Simulation summary

At the HSE06 level, substitutional Fe on the Ga site (Fe_Ga) in beta-Ga₂O₃ (charge +1, spin 2, on the Ga site with 6 O at a mean 2.00 Å, about C1 symmetry, nucleus: Ga with 6 O at 1.92 to 2.15 Å, 3.11 Å from the atom with the most spin) (remark: the ground state is unsure; the isotropic part lacks core polarization) shows an A_iso(⁶⁹Ga) of 5.84 MHz and an anisotropic part (A∥ − a_iso)/2 of the ⁶⁹Ga hyperfine interaction of 0.82 MHz. At the r²SCAN on HSE06 geometries level, substitutional O on the N site complexed with a vacant Ga site (O_N–Va_Ga) in GaN (charge +1, spin 3/2, about Cs symmetry, nucleus: Ga with 4 N at 1.93 to 1.94 Å, 1.93 Å from the atom with the most spin, mean of 2 alike, the lower in isotropic coupling's size of 2 such) (remark: a state with opposed spins is lower; the ground state is unsure; the isotropic part lacks core polarization; in a test radical the isotropic part was over 25% off the all-electron value) shows an A_iso(⁶⁹Ga) of -37.0 MHz and an anisotropic part (A∥ − a_iso)/2 of the ⁶⁹Ga hyperfine interaction of -0.33 MHz. At the PBEsol on HSE06 geometries level, a N interstitial (Nᵢ) in monoclinic ZnGaInO₄ (P2/m) (Ga and Zn ordered in rows, charge +2, spin 1/2, about Cs symmetry, nucleus: Ga with 5 O at 1.83 to 2.09 Å, 2.47 Å from the atom with the most spin) (remark: the isotropic part lacks core polarization) shows an A_iso(⁶⁹Ga) of -21.6 MHz and an anisotropic part (A∥ − a_iso)/2 of the ⁶⁹Ga hyperfine interaction of -0.69 MHz.